r2SCAN ΔSCF on r2SCAN+rVV10 geometries run on α-cristobalite SiO2(101) surface with 4.9 single silanol groups per nm², C atom (in C3H9O4Si; bonded to 2 H, O and C) of the adsorbed product of the step O-SiHMe(OEt)* + O3 → O-SiH(OEt)(OOOMe)* (earlier: SiHMe(OEt)2 binds at O-H and loses OEt as EtOH), coverage 0.61 per nm² (remark: its lab check passed, but had no case like this; the product may have lower forms) finished: core-level C 1s binding energy (from the vacuum level of the adsorbate-free surface, calibrated to one measured line) = 292.33 eV